Calculated properties

When Al6AsP2Sb3 (Cm) is calculated with DFT-PBE, the CBM effective mass is 0.13 m0.
We ran DFT-PBE on the scandium indium oxide ScInO<sub>3</sub> (R3c) and found that its CBM effective mass is 0.39 m0.
We ran DFT-PBEsol on the indium gallium aluminum arsenide InGa<sub>4</sub>AlAs<sub>6</sub> (P3m1) (-1% uniaxial strain along [0001]) (remark: doubtful: the gap is so narrow that the bands may be inverted) and found that its CBM effective mass is 0.03 m0.
When ZrGeSiO<sub>6</sub> (P2) is calculated with DFT-r2SCAN, the CBM effective mass is 0.69 m0.
When the gold scandium zirconium oxide AuScZr<sub>2</sub>O<sub>6</sub> (Pmm2) is calculated with DFT-PBEsol, the CBM effective mass is 0.41 m0.
We ran SCAN on SnSiO<sub>4</sub> (P6<sub>3</sub>mc) and found that its CBM effective mass is 0.49 m0.
We ran DFT-PBEsol on manganese sulfide (Cmc2<sub>1</sub>) (+4.5% shear strain between [100] and [010]) (remark: doubtful) and found that its CBM effective mass is 2.02 m0.
When vacancy-ordered double perovskite rubidium hexabromostannate (-2.25% biaxial strain in the (001) plane, other dimensions held) is calculated with GLLB-SC, the CBM effective mass is 0.37 m0.
We ran DFT-PBE on Ba<sub>3</sub>AsPO<sub>8</sub> (R3m) (+3% uniaxial strain along [0001]) and found that its CBM effective mass is 0.50 m0.
We ran DFT-PBEsol on In<sub>2</sub>GeSiO<sub>7</sub> (Cm) (+1.5% uniaxial strain along [100]) and found that its CBM effective mass is 0.29 m0.
We ran DFT-PBEsol on Cd4TeSe2S (P-42m) and found that its CBM effective mass is 0.05 m0.
When a sheet of CrMoO6 is calculated with DFT (LDA), the CBM effective mass is 0.88 m0.
We ran DFT-PBEsol on the magnesium zinc oxide MgZnO<sub>2</sub> (R-3m) (+1.2% uniaxial strain along [0001]) and found that its CBM effective mass is 0.25 m0.
When MoSSe (P-6m2) is calculated with DFT (LDA) (remark: doubtful), the CBM effective mass is 0.64 m0.
When rutile-type silica is calculated with LAK, the CBM effective mass is 0.44 m0. In experiments on SiO2 (amorphous), the electron mass is 0.5 m_e (film, tunnelling effective mass, thermally grown thin oxide, Fowler-Nordheim tunnelling).
When PbFBr (P4/nmm) is calculated with SCAN, the CBM effective mass is 0.46 m0.
When the sodium lithium sulfide NaLiS<sub>2</sub> (P-6m2) is calculated with DFT-PBEsol, the CBM effective mass is 0.52 m0.
We ran mBJ on Ag<sub>2</sub>H<sub>2</sub>OSe (Pm) and found that its CBM effective mass is 0.29 m0.
When Mg4ZnO5 (C2/m) is calculated with DFT-PBEsol, the CBM effective mass is 0.31 m0.
We ran DFT-PBE on the aluminum scandium nitride AlSc<sub>4</sub>N<sub>5</sub> (I4/m) (remark: doubtful: the gap is so narrow that the bands may be inverted) and found that its CBM effective mass is 0.26 m0.
We ran DFT-PBE on the zirconium titanium selenide Zr<sub>3</sub>TiSe<sub>8</sub> (I-42m) (remark: doubtful: the gap is so narrow that the bands may be inverted) and found that its CBM effective mass is 0.29 m0.
We ran optB88-vdW on the yttrium tantalum oxide Y<sub>3</sub>TaO<sub>7</sub> (Cmcm) (at 16 GPa) (remark: doubtful) and found that its CBM effective mass is 1.21 m0.
When the mercury cadmium zinc sulfide HgCd<sub>2</sub>Zn<sub>2</sub>S<sub>5</sub> (R3m) (+2% biaxial strain in the (0001) plane) is calculated with DFT-PBE, the CBM effective mass is 0.10 m0.
When the strontium lanthanum zirconium oxide SrLa<sub>2</sub>ZrO<sub>6</sub> (P2<sub>1</sub>/c) is calculated with DFT-PBEsol, the CBM effective mass is 1.04 m0.
We ran GLLB-SC on SnGe2Si3N8 (Pm) (+1.2% biaxial strain in the (001) plane) and found that its CBM effective mass is 0.35 m0.
When GeSi<sub>2</sub> (P-3m1) is calculated with DFT-r2SCAN, the CBM effective mass is 0.27 m0.
When the magnesium cadmium tin oxide MgCdSn<sub>2</sub>O<sub>6</sub> (R3) (+4.5% uniaxial strain along [0001], other dimensions held) is calculated with DFT-r2SCAN, the CBM effective mass is 0.25 m0.
When ScInCS (P3m1) is calculated with r2SCAN+rVV10, the CBM effective mass is 1.27 m0.
We ran RPBE on Zn4SeTe3 (P3m1) and found that its CBM effective mass is 0.08 m0.
When antimony sulfoiodide (Pnma) (+2% biaxial strain in the (001) plane) is calculated with DFT (LDA), the CBM effective mass is 0.30 m0.
We ran DFT-r2SCAN on Ga<sub>4</sub>AlP<sub>2</sub>As<sub>3</sub> (I-4m2) (remark: doubtful) and found that its CBM effective mass is 0.16 m0.
When cubic rubidium lead bromide (Pm-3m) is calculated with DFT-PBEsol, the CBM effective mass is 0.19 m0.